At the HSE level, a sulfur substitutional on oxygen (SO) in beta-Ga₂O₃ (charge +3, spin 1/2, on the O site with 3 Ga at a mean 1.91 Å, about C1 symmetry, nucleus: Ga with 3 O at 1.78 to 1.81 Å and 1 S at 2.36 Å, 2.36 Å from the atom with the most spin) (remark: this charge is never the stable one) shows a quadrupole coupling eQVzz/h of ⁶⁹Ga of 63.2 MHz, a field-gradient asymmetry η of 0.16, a net spin on the atom (in its Voronoi cell) of -0.001 electrons, a net s spin on the atom (in its PAW sphere) of -0.002 electrons, a net p spin on the atom (in its PAW sphere) of -0.004 electrons and a net d spin on the atom (in its PAW sphere) of 0.001 electrons.
At the r2SCAN on HSE06 geometries level, a cadmium substitutional on gallium (CdGa) in wurtzite GaN (charge 0, spin 1/2, about Cs symmetry, nucleus: Ga with 4 N at 1.91 to 1.95 Å, 4.77 Å from the atom with the most spin, mean of 2 alike) shows a quadrupole coupling eQVzz/h of ⁶⁹Ga of -8.61 MHz and a net spin on the atom (in its Voronoi cell) of 0.000 electrons.
At the DD-PBE0 on HSE06 geometries level, the gallium-lithium pair (GaZn–LiZn) in InGaZnO₄ in P2/m (Ga and Zn ordered in rows, charge +1, spin 1/2, about C1 symmetry, nucleus: Ga with 5 O at 1.87 to 2.15 Å, part of the defect, 4.14 Å from the atom with the most spin) shows a quadrupole coupling eQVzz/h of ⁶⁹Ga of 9.30 MHz and a net spin on the atom (in its Voronoi cell) of 0.000 electrons.
According to HSE, the gallium-yttrium pair (GaAl–YAl) in alpha-Al₂O₃ in R-3c (charge +1, spin 1/2, about C1 symmetry, nucleus: Ga with 5 O at 1.84 to 2.10 Å, part of the defect, 2.44 Å from the atom with the most spin) has a quadrupole coupling eQVzz/h of ⁶⁹Ga of 26.2 MHz, a field-gradient asymmetry η of 0.59, a net spin on the atom (in its Voronoi cell) of -0.003 electrons, a net s spin on the atom (in its PAW sphere) of -0.003 electrons, a net p spin on the atom (in its PAW sphere) of -0.005 electrons and a net d spin on the atom (in its PAW sphere) of 0.003 electrons.
At the PBEsol on HSE06 geometries level, the gallium-vacancy pair (GaSn–VO) in cassiterite (SnO₂) (charge +2, spin 1/2, about Cs symmetry, nucleus: Ga with 5 O at 1.84 to 2.19 Å, part of the defect, 2.19 Å from the atom with the most spin) shows a quadrupole coupling eQVzz/h of ⁶⁹Ga of 33.1 MHz and a net spin on the atom (in its Voronoi cell) of -0.007 electrons.
According to DD-PBE0 on HSE06 geometries, the gallium-gallium pair (GaIn–GaIn) in bixbyite In₂O₃ in Ia-3 (charge +1, spin 1/2, on the In site with 6 O at a mean 2.18 Å and the In site with 6 O at a mean 2.19 Å, about C1 symmetry, nucleus: Ga with 5 O at 1.90 to 2.06 Å, part of the defect, 2.75 Å from the atom with the most spin) (remark: the sign means little, as η is near 1) has a quadrupole coupling eQVzz/h of ⁶⁹Ga of 13.6 MHz.